Calculated properties

Within HISS+SOC, FrK₃Cl₄ (Cmmm) (remark: without LO-TO splitting) is found to have a top optical phonon of 162 cm⁻¹. TaWTi₂C₄ (P3m1) was studied in DFT (PBEsol) (remark: without LO-TO splitting), where its top optical phonon equals 718 cm⁻¹.